Within r²SCAN, H$_{i}$–V$_{S}$ in zinc blende ZnS (space group F$\bar{4}$3m) (charge state -1) (remark: such values missed their lab check, which had only other elements) is found to have an initial-state Zn 2p binding-energy shift from the perfect crystal (mean over 2 atoms 1.9 Å from the defect's centre) of -0.30 eV, an initial-state Zn 2p binding-energy shift from the perfect crystal (mean over 2 atoms 2.4 Å from the defect's centre) of -0.85 eV, an initial-state S 2p binding-energy shift from the perfect crystal (mean over 3 atoms 3.4 Å from the defect's centre) of -0.37 eV, an initial-state S 2p binding-energy shift from the perfect crystal (one atom 3.5 Å from the defect's centre) of -0.37 eV, an initial-state S 2p binding-energy shift from the perfect crystal (mean over 2 atoms 3.6 Å from the defect's centre) of -0.49 eV and an initial-state S 2p binding-energy shift from the perfect crystal (mean over 2 atoms 3.7 Å from the defect's centre) of -0.24 eV.